Computed values

[DFT (r2SCAN)] SrPtIn2 [Cmcm, No. 63]: energy width ΔE of the hyperbolic window = 0.00 eV, interband ε2 averaged over 800–2500 nm = 28